Simulation summary

RPBE predicts that a (110)-oriented FeCo$_{3}$ surface (Fm$\bar{3}$m) (remark: on (110), next to Co) has a RPBE activation energy for H$_{2}$* dissociation of 0.11 eV and a RPBE transition-state energy for H$_{2}$ dissociation of -0.05 eV. RPBE gives a (101)-oriented tetragonal spinel CuRh$_{2}$O$_{4}$ surface (remark: on (101), next to Rh) a RPBE activation energy for H$_{2}$* dissociation of 0.25 eV, a RPBE transition-state energy for H$_{2}$ dissociation of -0.40 eV and an E$_{ads}$(dissociated H$_{2}$, adjacent fragments, RPBE) of -0.54 eV.